According to transition-state theory on PBEsol with r²SCAN+rVV10's prefactor, a single Pb atom adsorbed on Au(100) (remark: the same calculation in r2SCAN+rVV10 missed its lab check on barriers; the prefactor is assumed, and may be tenfold off) has an exchange rate per path with a surface atom at 25 °C of 28000 s⁻¹, an exchange rate per path with a surface atom at 100 °C of 990000 s⁻¹, an exchange rate per path with a surface atom at 250 °C of 5.8e+07 s⁻¹ and an exchange rate per path with a surface atom at 400 °C of 5.5e+08 s⁻¹.
According to transition-state theory on RPBE, a single Co atom adsorbed on the Al(111) surface at a biaxial tensile strain of 3% (remark: not checked against measurements; the adatom is metastable, as it's lower once it enters or rearranges the surface; it's partly embedded in the top layer; the prefactor is assumed, and may be tenfold off; only a scale, as the barrier is under 3 kT) has an exchange rate per path with a surface atom at 25 °C of 6.2e+12 s⁻¹, an exchange rate per path with a surface atom at 100 °C of 7.8e+12 s⁻¹, an exchange rate per path with a surface atom at 250 °C of 1.1e+13 s⁻¹ and an exchange rate per path with a surface atom at 400 °C of 1.4e+13 s⁻¹.